First-principles data

formula	system	method	remark	O 1s BE (vs. E_vac of the adsorbate-free surface, one-point calibration to experiment) [eV]	ΔBE(O 1s) vs. the substrate peak [eV]
low-cristobalite SiO₂ (101) facet terminated by single silanols at 4.9/nm²	surface O atom (bonded to Si; accepting an H bond from N, accepting 2 H bonds from O; level with the adsorbate-free surface's top heavy atom) beside reacted HNEt2 (turned into C4H12N (with H from the slab, with no bond to the surface)), areal coverage of 0.61 per square nanometer	PBEsol ΔSCF on r²SCAN+rVV10 geometries	its lab check passed, but had no case like this; other products may be lower	535.86	-2.08